{"formula": "La2Ag2Si3", "sg": "Cmcm", "xc": "DFT-r2SCAN", "Drude plasma energy ħΩ_p [eV]": 2.35, "root-mean-square Fermi velocity [×10⁵ m/s]": 4.57, "λ × ρ_0 [×10⁻¹⁶ Ω m²]": 44.4, "lowest Drude plasma frequency [eV]": 1.43, "plasma frequency along the direction where it is highest [eV]": 2.76, "ρ_0λ along the best axis [×10⁻¹⁶ Ω m²]": 32.5}
{"formula": "La2Pd3CuP4", "sg": "P-4m2", "xc": "DFT-r2SCAN", "Drude plasma energy ħΩ_p [eV]": 3.38, "root-mean-square Fermi velocity [×10⁵ m/s]": 5.43, "λ × ρ_0 [×10⁻¹⁶ Ω m²]": 24.9, "lowest Drude plasma frequency [eV]": 2.45, "plasma frequency along the direction where it is highest [eV]": 3.75, "ρ_0λ along the best axis [×10⁻¹⁶ Ω m²]": 20.3}